Simulation summary

r²SCAN+rVV10 run on bare 4H-SiC(112̄0), surface Si atom (bonded to 3 C, and to F of the adsorbate; level with the adsorbate-free surface's top heavy atom) beside reacted HF (split into F (on Si) and H (on C)), coverage 0.93 per nm² (remark: other products may be lower) finished: min. Si-C bond distance = 1.81 Å, Si-C bond length (max) = 1.90 Å, distance from surface Si to the bonded F atom of the adsorbate = 1.59 Å